{"compound": "AlBNP", "space_group": "Pmm2, No. 25", "method": "PET-OMat-S (machine-learned potential)", "remark": "doubtful: it relaxed to a cell whose proportions differ from the given one's by over 8%", "ΔHf [eV atom⁻¹]": -0.35}
{"compound": "Cu2MnO4", "space_group": "Imma, No. 74", "method": "r²SCAN", "maximum local spin moment [μB]": 3.710}
{"compound": "trigonal Te", "space_group": "P3_121, No. 152", "system": "+1% [1-100] uniaxial strain", "method": "PBE+D3(BJ)", "frequency of the lowest Γ-point optical mode (negative values denote imaginary frequencies) [cm-1]": 80.51}
{"compound": "SeTeZr", "system": "sheet, uniaxially strained in-plane by +0.8%, normal to a shortest lattice vector", "method": "PBEsol", "mean nearest-neighbour distance [angstrom]": 2.735, "separation of the outermost nuclei along the surface normal [angstrom]": 3.375, "distance from tellurium to the closest atom in its first coordination shell [angstrom]": 2.898, "largest Te–ligand distance in the first coordination shell [angstrom]": 2.902, "in-plane lateral strain [%]": -0.120}
{"compound": "ordered W0.5Mo0.5Te2", "system": "sheet", "method": "PW91", "remark": "doubtful", "CBM effective mass [mₑ]": 0.51}
{"compound": "L12-ordered Au3Cu", "method": "r²SCAN", "frequency of the lowest Γ-point optical mode (negative values denote imaginary frequencies) [cm-1]": 80.43}
{"compound": "Ba5BiCo2O10", "space_group": "Cm, No. 8", "method": "r²SCAN", "magnetization M [μB/atom]": 0.39}
{"compound": "Co2PtRuSi8", "space_group": "Pmmm, No. 47", "system": "12 GPa", "method": "PBEsol", "lattice parameter a [angstrom]": 3.701, "cell length b [angstrom]": 5.715, "c [angstrom]": 7.393, "ρ [g/cm^3]": 6.783, "mean nearest-neighbour distance [angstrom]": 2.279, "average Pt-site bond length (8 nearest neighbors) [angstrom]": 2.446}
{"compound": "NiPd2PtSi4", "space_group": "Pm, No. 6", "method": "PBE", "atomic volume [Å^3/atom]": 14.5}
{"compound": "BaCd2Sb2", "space_group": "P-3m1", "method": "PET-MAD-S 1.6 (machine-learned potential)", "incompressibility [GPa]": 39}
{"compound": "spinel-type AlFe2O4", "system": "shear strain of +1.2% between the [001] and [110] directions", "method": "PBEsol", "magnetization M [μB/atom]": 1.29}
{"compound": "ordered Sc0.5Al0.5N", "space_group": "C2/m, No. 12", "system": "-1% [001] uniaxial strain", "method": "optB86b-vdW", "calculated lowest direct band-gap energy E_dir [eV]": 1.665}